Calculated properties

HSE06 on r²SCAN geometries gives antimony-doped R3m InGaZnO4 with a dopant concentration of 1.4×10²¹ cm⁻³ (11.1% of the zinc sites) (layered Ga/Zn ordering, periodically repeated neutral impurities of Cs symmetry, r2SCAN lattice of the pure host crystal, spin-orbit coupling not included) (remark: not checked against measurements; another form is close in energy, and other methods may prefer it) a calculated mean energy of the Sb s level in the gap above the valence band edge of 1.80 eV, a calculated Sb s in-gap band minimum above the valence-band edge of 1.73 eV, a calculated top of the Sb s level in the gap above the valence band edge of 1.88 eV, a Sb s gap-state filling of 100 % and a Sb character of the Sb s-like in-gap state of 32 %.